Simulation summary

When In0.1875Ga0.8125Sb/In0.25Al0.75As0.1875Sb0.8125 on GaSb(001) is calculated with HSE06+SOC, the conduction band offset Ec(second layer) − Ec(first layer) is 0.549 eV, the valence band offset Ev(first layer) − Ev(second layer) is 0.441 eV, the calculated energy gap of the first layer is 0.425 eV and the calculated energy gap of the second layer is 1.42 eV.
We ran HSE06+SOC on the GaAs/AlAs interface grown on GaAs(001) and found that its conduction band offset Ec(second layer) − Ec(first layer) is 0.0801 eV, its valence band offset Ev(first layer) − Ev(second layer) is 0.587 eV, its calculated energy gap of the first layer is 1.30 eV and its calculated energy gap of the second layer is 1.97 eV. When the interface of GaAs with AlAs is measured, the conduction band offset is 0.29 eV (AlAs's edge is the higher, 300 K) and the valence band offset is 0.44 eV (GaAs's edge is the higher, 300 K).
We ran HSE06+SOC on the Ga0.3125In0.6875As/In0.1875Al0.8125As0.5Sb0.5 interface grown on In0.75Al0.25As(001) and found that its conduction band offset Ec(second layer) − Ec(first layer) is 1.14 eV, its valence band offset Ev(first layer) − Ev(second layer) is 0.00906 eV, its calculated energy gap of the first layer is 0.405 eV and its calculated energy gap of the second layer is 1.55 eV.
We ran HSE06+SOC on the In0.5Ga0.5As0.9375P0.0625/InP0.875As0.125 interface grown on InP(001) and found that its conduction band offset Ec(second layer) − Ec(first layer) is 0.201 eV, its valence band offset Ev(first layer) − Ev(second layer) is 0.336 eV, its calculated energy gap of the first layer is 0.698 eV and its calculated energy gap of the second layer is 1.23 eV.
When the Ga0.5In0.5As/Ga0.25In0.75P interface grown on In0.375Ga0.625As(001) is calculated with HSE06+SOC, the conduction band offset Ec(second layer) − Ec(first layer) is 0.319 eV, the valence band offset Ev(first layer) − Ev(second layer) is 0.462 eV, the calculated energy gap of the first layer is 0.708 eV and the calculated energy gap of the second layer is 1.49 eV.
When the InP0.4375As0.5625/Al0.5625In0.4375As interface grown on InP(001) is calculated with HSE06+SOC, the conduction band offset Ec(second layer) − Ec(first layer) is 0.576 eV, the valence band offset Ev(first layer) − Ev(second layer) is 0.185 eV, the calculated energy gap of the first layer is 0.767 eV and the calculated energy gap of the second layer is 1.53 eV.
We ran HSE06+SOC on the GaSb/Al0.9375In0.0625As interface grown on AlAs0.55Sb0.45(001) and found that its conduction band offset Ec(second layer) − Ec(first layer) is -0.244 eV, its valence band offset Ev(first layer) − Ev(second layer) is 1.25 eV, its calculated energy gap of the first layer is 0.650 eV and its calculated energy gap of the second layer is 1.65 eV.
We ran HSE06+SOC on the Ga0.1875In0.8125As/Al0.125In0.875As interface grown on Al0.125In0.875As(001) and found that its conduction band offset Ec(second layer) − Ec(first layer) is 0.136 eV, its valence band offset Ev(first layer) − Ev(second layer) is 0.0798 eV, its calculated energy gap of the first layer is 0.351 eV and its calculated energy gap of the second layer is 0.567 eV.
When the Bi0.5La0.5GaO3/NaSbO3 interface grown on La0.5Y0.5GaO3(001) is calculated with a dielectric-dependent hybrid+SOC (remark: this method failed a lab check: barrier for electrons), the conduction band offset Ec(second layer) − Ec(first layer) is -1.71 eV.
We ran HSE06+SOC on the ZnSe/Cd0.75Zn0.25S interface grown on GaAs(110) and found that its conduction band offset Ec(second layer) − Ec(first layer) is -0.525 eV, its valence band offset Ev(first layer) − Ev(second layer) is 0.497 eV, its calculated energy gap of the first layer is 2.32 eV and its calculated energy gap of the second layer is 2.29 eV.
When the Ga0.375In0.625As/InAs interface grown on GaSb(110) is calculated with HSE06+SOC, the conduction band offset Ec(second layer) − Ec(first layer) is 0.0890 eV, the valence band offset Ev(first layer) − Ev(second layer) is 0.105 eV, the calculated energy gap of the first layer is 0.0594 eV and the calculated energy gap of the second layer is 0.253 eV.
We ran HSE06+SOC on the GaSb0.9375As0.0625/AlAs interface grown on In0.47Al0.53As(110) and found that its conduction band offset Ec(second layer) − Ec(first layer) is 0.0809 eV, its valence band offset Ev(first layer) − Ev(second layer) is 1.36 eV, its calculated energy gap of the first layer is 0.382 eV and its calculated energy gap of the second layer is 1.83 eV.
When the NaSbO3/AgNbO3 interface grown on LSAT(001) is calculated with a dielectric-dependent hybrid+SOC (remark: this method failed a lab check: barrier for electrons), the conduction band offset Ec(second layer) − Ec(first layer) is 0.258 eV.
When the GaSb/In0.6875Al0.3125As0.9375Sb0.0625 interface grown on In0.875Al0.125As(110) is calculated with HSE06+SOC, the conduction band offset Ec(second layer) − Ec(first layer) is -0.703 eV, the valence band offset Ev(first layer) − Ev(second layer) is 0.760 eV, the calculated energy gap of the first layer is 0.674 eV and the calculated energy gap of the second layer is 0.731 eV.
When the GaP0.125As0.875/AlP interface grown on GaAs(001) is calculated with HSE06+SOC, the conduction band offset Ec(second layer) − Ec(first layer) is -0.399 eV, the valence band offset Ev(first layer) − Ev(second layer) is 0.884 eV, the calculated energy gap of the first layer is 1.40 eV and the calculated energy gap of the second layer is 1.89 eV.
We ran HSE06+SOC on the GaP0.0625As0.9375/AlP interface grown on GaAs(001) and found that its conduction band offset Ec(second layer) − Ec(first layer) is -0.365 eV, its valence band offset Ev(first layer) − Ev(second layer) is 0.897 eV, its calculated energy gap of the first layer is 1.35 eV and its calculated energy gap of the second layer is 1.89 eV.
When the CdSe/MgTe0.375Se0.625 interface grown on GaSb(110) is calculated with HSE06+SOC, the conduction band offset Ec(second layer) − Ec(first layer) is 1.32 eV, the valence band offset Ev(first layer) − Ev(second layer) is 0.136 eV, the calculated energy gap of the first layer is 1.39 eV and the calculated energy gap of the second layer is 2.84 eV.
When In0.5Al0.25Ga0.25As/GaAs0.0625Sb0.9375 on InP(001) is calculated with HSE06+SOC, the conduction band offset Ec(second layer) − Ec(first layer) is 0.601 eV, the valence band offset Ev(first layer) − Ev(second layer) is -0.926 eV, the calculated energy gap of the first layer is 1.01 eV and the calculated energy gap of the second layer is 0.688 eV.
We ran HSE06+SOC on Al0.1875Ga0.8125Sb/In0.125Al0.875As on In0.5625Al0.4375As(001) and found that its conduction band offset Ec(second layer) − Ec(first layer) is -0.243 eV, its valence band offset Ev(first layer) − Ev(second layer) is 1.11 eV, its calculated energy gap of the first layer is 0.785 eV and its calculated energy gap of the second layer is 1.65 eV.
When the Sn0.09375Si0.90625/Si interface grown on Si0.75Ge0.25(110) is calculated with HSE06+SOC, the conduction band offset Ec(second layer) − Ec(first layer) is 0.0303 eV, the valence band offset Ev(first layer) − Ev(second layer) is 0.292 eV and the calculated energy gap of the second layer is 1.05 eV.
When the Ge/Ge0.4375Si0.5625 interface grown on Ge(001) is calculated with HSE06+SOC, the conduction band offset Ec(second layer) − Ec(first layer) is -0.395 eV, the valence band offset Ev(first layer) − Ev(second layer) is 0.319 eV, the calculated energy gap of the first layer is 0.716 eV and the calculated energy gap of the second layer is 0.640 eV.
When the GaAs/Ga0.3125Al0.6875As interface grown on GaAs(001) is calculated with HSE06+SOC, the conduction band offset Ec(second layer) − Ec(first layer) is 0.253 eV, the valence band offset Ev(first layer) − Ev(second layer) is 0.397 eV, the calculated energy gap of the first layer is 1.30 eV and the calculated energy gap of the second layer is 1.95 eV.
We ran HSE06+SOC on In0.25Ga0.75As/In0.6875Ga0.3125P on In0.25Ga0.75As(001) and found that its conduction band offset Ec(second layer) − Ec(first layer) is 0.276 eV, its valence band offset Ev(first layer) − Ev(second layer) is 0.443 eV, its calculated energy gap of the first layer is 0.883 eV and its calculated energy gap of the second layer is 1.60 eV.
When the InAs/AlSb interface grown on In0.875Al0.125As(110) is calculated with HSE06+SOC, the conduction band offset Ec(second layer) − Ec(first layer) is 1.15 eV, the valence band offset Ev(first layer) − Ev(second layer) is -0.299 eV, the calculated energy gap of the first layer is 0.333 eV and the calculated energy gap of the second layer is 1.18 eV. As measured, the interface of AlSb with InAs has a conduction band offset of 1.35 eV (AlSb's edge is the higher, 300 K) and a valence band offset of 0.13 eV (in size).
When the Mg0.0625Zn0.9375Se/AlAs interface grown on GaAs(110) is calculated with HSE06+SOC (remark: this method failed a lab check: barrier for electrons), the conduction band offset Ec(second layer) − Ec(first layer) is 0.183 eV.
We ran a dielectric-dependent hybrid+SOC on the β-Ga1.75In0.25O3/β-AlGaO3 interface grown on β-Al0.5Ga1.5O3(010) and found that its conduction band offset Ec(second layer) − Ec(first layer) is 1.39 eV, its calculated energy gap of the first layer is 4.89 eV and its calculated energy gap of the second layer is 6.26 eV.
When the Ga0.75In0.25As/AlAs interface grown on Ga0.75In0.25As(001) is calculated with HSE06+SOC, the conduction band offset Ec(second layer) − Ec(first layer) is 0.438 eV, the valence band offset Ev(first layer) − Ev(second layer) is 0.522 eV, the calculated energy gap of the first layer is 0.883 eV and the calculated energy gap of the second layer is 1.84 eV.
When Si0.8125Ge0.1875/Si0.59375Ge0.3125Sn0.09375 on Si0.75Ge0.25(001) is calculated with HSE06+SOC, the conduction band offset Ec(second layer) − Ec(first layer) is 0.0924 eV, the valence band offset Ev(first layer) − Ev(second layer) is -0.412 eV, the calculated energy gap of the first layer is 1.01 eV and the calculated energy gap of the second layer is 0.688 eV.
We ran HSE06+SOC on the GaN/AlN interface grown on Al0.3125Ga0.6875N(0001) and found that its conduction band offset Ec(second layer) − Ec(first layer) is 1.38 eV, its calculated energy gap of the first layer is 3.27 eV and its calculated energy gap of the second layer is 5.25 eV. Measurements on the interface of AlN with GaN (zincblende) find a conduction band offset of 1.4 eV (in size, at Gamma point).
When the Ga0.5625In0.4375As/In0.125Al0.875As0.625Sb0.375 interface grown on In0.82Al0.18As(001) is calculated with HSE06+SOC, the conduction band offset Ec(second layer) − Ec(first layer) is 0.965 eV, the valence band offset Ev(first layer) − Ev(second layer) is 0.128 eV, the calculated energy gap of the first layer is 0.358 eV and the calculated energy gap of the second layer is 1.45 eV.
When Si0.0625Ge0.90625Sn0.03125/Si on Si0.5Ge0.5(110) is calculated with HSE06+SOC, the conduction band offset Ec(second layer) − Ec(first layer) is -0.342 eV, the valence band offset Ev(first layer) − Ev(second layer) is 0.824 eV, the calculated energy gap of the first layer is 0.493 eV and the calculated energy gap of the second layer is 0.975 eV.
When the Ga0.625In0.375N/GaN interface grown on In0.125Ga0.875N(10−10) is calculated with HSE06+SOC, the conduction band offset Ec(second layer) − Ec(first layer) is 0.762 eV, the calculated energy gap of the first layer is 1.98 eV and the calculated energy gap of the second layer is 2.98 eV.